Ti1 W2 [#164], substitutional Zr on the Ti site, 1 in 9 by DFT-PBEsol -> density of states N(E) averaged over approximately E_F ± 0.4 eV 0.905 states/eV per atom
cubic Laves phase ZrNi2 by DFT (LDA) -> density of states N(E) averaged over approximately E_F ± 0.4 eV 1.068 states/eV per atom
C1 N2 Ti3 [#71] by DFT-PBE -> density of states N(E) averaged over approximately E_F ± 0.4 eV 0.346 states/eV per atom
As1 Hf3 P1 S3 [#174] by revPBE -> density of states N(E) averaged over approximately E_F ± 0.4 eV 0.173 states/eV per atom
Mo2 Se1 Te7 W2, free-standing 2D crystal by DFT-PBE -> density of states N(E) averaged over approximately E_F ± 0.4 eV 0.249 states/eV per atom
Ta2TiC3 [P-3m1], S substituting for C (next to 6 Ta), 1 in 12 by DFT-PBEsol -> density of states N(E) averaged over approximately E_F ± 0.4 eV 0.329 states/eV per atom
AlB2-type YB2 [#191], substitutional Zr on the Y site, 1 in 8 by WC -> density of states N(E) averaged over approximately E_F ± 0.4 eV 0.317 states/eV per atom
Ga2Al2N3As [P3m1], Fe substituting for Ga (4-fold site), 1 in 8 by DFT-PBE -> density of states N(E) averaged over approximately E_F ± 0.4 eV 0.170 states/eV per atom, degree of spin polarisation around E_F -53.70 %, net μ_spin per cell 3.857 μ_B, maximum atom-resolved spin moment 3.264 μ_B
C2 La1 Ru3 [#191], neutral interstitial O atom, 36-atom cell by DFT-PBE -> density of states N(E) averaged over approximately E_F ± 0.4 eV 0.384 states/eV per atom
Nb3 S4 [#176], neutral interstitial C atom, 28-atom cell by GFN1-xTB (tight binding) -> density of states N(E) averaged over approximately E_F ± 0.4 eV 0.733 states/eV per atom
hcp Ru [P63/mmc], neutral H interstitial, 36-atom cell by rev-vdW-DF2 -> density of states N(E) averaged over approximately E_F ± 0.4 eV 0.761 states/eV per atom
B6 Ta2 V1 [#166], neutral vanadium vacancy, 36-atom cell by DFT-r2SCAN -> density of states N(E) averaged over approximately E_F ± 0.4 eV 0.317 states/eV per atom